CrNi5 (P-62m) by MACE-MPA-0 (machine-learned potential) => lowest ω_opt(Γ) (< 0 if imaginary) 151.5 cm-1
GeNiO3 (R3c) by PET-OMat-S (machine-learned potential) (remark: not the ground state) => lowest ω_opt(Γ) (< 0 if imaginary) 184.1 cm-1
ScZrCu4Ga2 (P-6m2) by PBEsol => lowest ω_opt(Γ) (< 0 if imaginary) 88.69 cm-1, phonon resistivity ρ_ph perpendicular to c at T = 300 K 19.06 micro-ohm cm, e-ph resistivity at 300 K (I ∥ c) 43.81 micro-ohm cm, total EPC strength λ 0.313, electron mean free path at 300 K 7.305 nm
La3ScS4 (Cmmm) by PET-OMAD-S (machine-learned potential) => lowest ω_opt(Γ) (< 0 if imaginary) 77.93 cm-1
tetradymite-type Bi2SeTe2, strained +5.4% in shear between [11-20] and [1-100] by HSE06+D3(BJ) => lowest ω_opt(Γ) (< 0 if imaginary) 38.59 cm-1
γ-tungsten trioxide, +2% strain applied along the [010] axis by PET-MAD-S 1.6 (machine-learned potential) => lowest ω_opt(Γ) (< 0 if imaginary) 32.38 cm-1
CN3TaW3 (P3m1) by PBEsol => lowest ω_opt(Γ) (< 0 if imaginary) 38.59 cm-1
CoMnSe4Zn2 (P-42m), +1.5% strain applied along the [001] axis by r2SCAN => lowest ω_opt(Γ) (< 0 if imaginary) 64.91 cm-1
AsBiLu2O8 (C2) by PBEsol => lowest ω_opt(Γ) (< 0 if imaginary) 71.87 cm-1, mean electronic dielectric constant ε_∞ 5.340, isotropically averaged refractive index n(λ → ∞) 2.311
Cd4Hg2SeTe5 (P3m1) by r2SCAN => lowest ω_opt(Γ) (< 0 if imaginary) 15.57 cm-1
Al4N3Sb (P3m1), P = 3 GPa by r2SCAN => lowest ω_opt(Γ) (< 0 if imaginary) 31.51 cm-1
MgS5Zn4 (I-4), constrained to the MgZn4Se5 lattice by r2SCAN => lowest ω_opt(Γ) (< 0 if imaginary) 88.10 cm-1, mean electronic dielectric constant ε_∞ 5.096, isotropically averaged refractive index n(λ → ∞) 2.257, n_e − n_o -0.001
CrB-type VB (Cmcm), -2.4% uniaxial strain along [010], other dimensions held by r2SCAN => lowest ω_opt(Γ) (< 0 if imaginary) 285.0 cm-1
C2Ge2Pb3Sn (Pmm2), ε_biax = +0.8% in the (001) plane by PBEsol => lowest ω_opt(Γ) (< 0 if imaginary) 27.10 cm-1
La2O2Sr2Te3 (C2/m) by r2SCAN => lowest ω_opt(Γ) (< 0 if imaginary) 56.93 cm-1, mean electronic dielectric constant ε_∞ 5.900, isotropically averaged refractive index n(λ → ∞) 2.429
BaLa2SnO6 (R3) by r2SCAN => lowest ω_opt(Γ) (< 0 if imaginary) 82.82 cm-1, mean electronic dielectric constant ε_∞ 4.021, isotropically averaged refractive index n(λ → ∞) 2.005, n_e − n_o -0.070
CsRbO2 (Imm2) by r2SCAN => lowest ω_opt(Γ) (< 0 if imaginary) 79.24 cm-1
Co2RhNi3Sc6 (Immm) by SevenNet-l3i5 (machine-learned potential) => lowest ω_opt(Γ) (< 0 if imaginary) 78.66 cm-1
Ca4S6ScY (C2/m) by r2SCAN => lowest ω_opt(Γ) (< 0 if imaginary) 130.9 cm-1
4Hb-tantalum disulfide, ε_biax = +0.5% in the (0001) plane by r2SCAN+D3(BJ) => lowest ω_opt(Γ) (< 0 if imaginary) 19.42 cm-1
As2SSc3 (Immm), ε_biax = -1% in the (100) plane by PBEsol => lowest ω_opt(Γ) (< 0 if imaginary) 111.8 cm-1
MgPbYZn2 (I-4m2) by PBEsol => lowest ω_opt(Γ) (< 0 if imaginary) 65.89 cm-1
Al3RhSc3Si2 (P-62m) by MACE-MPA-0 (machine-learned potential) => lowest ω_opt(Γ) (< 0 if imaginary) 138.8 cm-1
AgCu2PS4 (Pmn21), +1.6% equibiaxial strain in (001), other strain components zero by PBEsol => lowest ω_opt(Γ) (< 0 if imaginary) 40.13 cm-1
AsCaCdNa (F-43m) by PET-OMAD-S (machine-learned potential) => lowest ω_opt(Γ) (< 0 if imaginary) 72.81 cm-1
Al2MoNi (Fm-3m), +3% equibiaxial strain in (001), other strain components zero by HSE03 => lowest ω_opt(Γ) (< 0 if imaginary) 162.5 cm-1
Al3Ga3P2Sb4 (P3m1), constrained to the Ga3Al3As2Sb4 lattice by PET-MAD-S 1.6 (machine-learned potential) => lowest ω_opt(Γ) (< 0 if imaginary) 34.36 cm-1
BaCaGe6Ir2 (Amm2), P = 9 GPa by MACE-MPA-0 (machine-learned potential) => lowest ω_opt(Γ) (< 0 if imaginary) 80.29 cm-1
Pt3V2Zn (P4/mmm) by PET-OMAD-S (machine-learned potential) => lowest ω_opt(Γ) (< 0 if imaginary) 68.17 cm-1
CdHgMgS3 (P-4m2) by PET-OMAD-S (machine-learned potential) => lowest ω_opt(Γ) (< 0 if imaginary) 23.94 cm-1, directionally averaged lattice thermal conductivity κ_L at 300 K 2.151 W/(m·K), in-plane (⊥ c) lattice thermal conductivity at 300 K 2.644 W/(m·K), c-axis phonon thermal conductivity κ_ph at T = 300 K 1.166 W/(m·K), average κ_L at 300 K (isotopically pure) 2.186 W/(m·K)
AlCuNiTi (F-43m), P = 12 GPa by r2SCAN => lowest ω_opt(Γ) (< 0 if imaginary) 157.6 cm-1
Mg5SSe4 (Immm) by PET-OMat-S (machine-learned potential) => lowest ω_opt(Γ) (< 0 if imaginary) 86.79 cm-1, directionally averaged lattice thermal conductivity κ_L at 300 K 4.738 W/(m·K), average κ_L at 300 K (isotopically pure) 4.792 W/(m·K)